With PBEsol on r²SCAN geometries, we obtain for Ru migration by the vacancy mechanism in MoP (P-6m2) (on Mo's site, paired with a vacancy of Mo, rich limits set by the pure elements or spontaneous vacancies, ignoring other compounds) (remark: the same calculation in r2SCAN missed its lab check; a structure wasn't relaxed in its final electronic state; a saddle isn't fully relaxed; diffusion in real samples may be far faster) a diffusion activation energy at the equilibrium vacancy concentration under Mo-rich conditions of 6.31 eV and a diffusion activation energy at the equilibrium vacancy concentration under P-rich conditions of 4.79 eV.